Simulation summary

Compound	Symmetry	System	Theory	Remark	Result
β-Si3N4	P63/m	Se on N's site, on the N site with 3 Si neighbours at a mean 1.74 Å, net spin 0 μB at charge -1 and 1 μB at charge -2, in a metastable form at charge -1	DD-r2SCAN	it has rearranged away from the named sites; one charge is never the lowest (negative U); from an extrapolated curve; such barriers missed their lab check, and real ones can be far lower	classical thermal barrier for electron capture from the 1D configuration-coordinate model, starting charge state -1 0.17 eV
monoclinic HfO2	P21/c	Te on O's site, on the O site with 4 Hf neighbours at a mean 2.20 Å, net spin 1 μB at charge +5 and 0 μB at charge +4, in a metastable form at charge +4	HISS	it has rearranged away from the named sites; one charge is never the lowest (negative U); an unsure charge correction; the host also self-traps holes; such barriers missed their lab check, and real ones can be far lower	classical barrier for hole capture at charge state +4 (configuration-coordinate diagram) 0.12 eV; E_b (Marcus), hole capture, q = +4 0.08 eV
4H-SiC	P6_3mc, no. 186	Fe at an interstitial site (Fe_{i}), total magnetic moment 0 μB for q = +2 and 1 μB for q = +1, metastable configuration at q = +1	DD-r2SCAN	a lower electronic state was found; from an extrapolated curve; such barriers missed their lab check, and real ones can be far lower	classical thermal barrier for electron capture from the 1D configuration-coordinate model, starting charge state +2 2.43 eV
wurtzite GaN	P63mc	K on Ga's site, net spin 0 μB at charge +2 and 1 μB at charge +1	r²SCAN	the spin is unsure; may be a broken-symmetry spin state; one charge would lose its carrier to a band; such barriers missed their lab check, and real ones can be far lower	classical barrier for hole capture at charge state +1 (configuration-coordinate diagram) 0.19 eV
diamond cubic Si	-	Zn on a lattice site next to Fe at an interstitial site (Zn_{Si}–Fe_{i}), total spin moment of 4 μB in the 0 charge state and 3 μB in the -1 charge state	r²SCAN	from an extrapolated curve; such barriers missed their lab check, and real ones can be far lower	classical thermal barrier for electron capture from the 1D configuration-coordinate model, starting charge state 0 0.15 eV; classical barrier for hole capture at charge state -1 (configuration-coordinate diagram) 1.12 eV
monoclinic indium gallium zinc oxide (InGaZnO4)	P2/m, no. 10	Hf on the In site next to a vacancy on the O sublattice (HfIn–VO), ordered cations, In site: 6 O, ⟨d⟩ = 2.19 Å, O site: 1 Ga + 3 In, ⟨d⟩ = 2.15 Å, M = 0 μB (q = +3) and 1 μB (q = +2)	HSE	one charge is never the lowest (negative U); the pair isn't bound at some charges; from an extrapolated curve; such barriers missed their lab check, and real ones can be far lower	classical thermal barrier for electron capture from the 1D configuration-coordinate model, starting charge state +3 0.08 eV; Marcus-theory energy barrier to electron capture, initial charge +3 0.10 eV; E_b (Marcus), hole capture, q = +2 0.89 eV